NaAlSe2 [C2/c], I_Se center, 1 in 16; DFT (PBEsol) (remark: doubtful: the moment doesn't fit the electron count, so bands are partly filled on this k-mesh); net spin magnetic moment per cell: 0.888 Bohr magnetons; max. atomic spin moment ms: 0.150 Bohr magnetons
Rb2PuO2Cl4 [C2/m], N substituting for O, 25% N; DFT (PBEsol); lattice parameter a: 11.38 Å; lattice parameter b: 7.384 Å; lattice parameter c: 5.608 Å; mean distance between the dopant and the closest atom: 1.710 Å; atomic volume change ΔΩ/Ω0: -1.527 %
Cu3SnSb [P21/m]; PET-OMat-S (machine-learned potential); G_Hill: 17.90 GPa; Hill Young's modulus EH: 50.13 GPa; ω_max(Γ) of the simulation cell: 178.6 cm^-1; Voigt-Reuss-Hill Poisson ratio ν_VRH: 0.400; longitudinal wave velocity of the polycrystalline aggregate: 3.624 km/s; aggregate shear-wave velocity VS: 1.477 km/s
2H-YCuO2 [P63/mmc], In_Cu center, 1 in 8; HISS; computed largest eigenvalue gap in the neighborhood of the Fermi level: 2.134 eV; computed highest occupied to lowest unoccupied eigenvalue gap: 2.134 eV [experiment: undoped YCuO2 (phase not stated): optical gap 3.5 eV]